Computed values

HSE06 on r2SCAN geometries predicts that an O atom (bonded to 1 In, 1 Ga and 1 Zn at 1.83 to 2.07 Å) in low-density non-crystalline InGaZnO4 (mass density 5.53 g/cm³) (defect-free, melt-quenched sample 8) (remark: such values missed their lab check; a learned potential made the glass) has a ¹⁷O quadrupolar coupling constant C_Q of 5.26 MHz.